| compound | symmetry | functional | result |
|---|---|---|---|
| rhombohedral NaGeBr3 | R3c, no. 161 | r2SCAN+rVV10 | germanium 4s occupation number per atom 1.9; occupied Ge 4s band center relative to the valence band maximum -6.66 eV; germanium 4p occupation number per atom 1.7; bromine 4p occupation number per atom 5.4; occupied Br 4p band center relative to the valence band maximum -2.80 eV |
| tetragonal La2Ni4ZnSi3 | P-4m2, no. 115 | DFT (r2SCAN) | lanthanum 5d occupation number per atom 2.4; band center ε_5d − E_F of occupied La states -2.83 eV; lanthanum 4f occupation number per atom 0.2; band center ε_4f − E_F of occupied La states -1.91 eV; nickel 3d occupation number per atom 8.9; band center ε_3d − E_F of occupied Ni states -2.04 eV |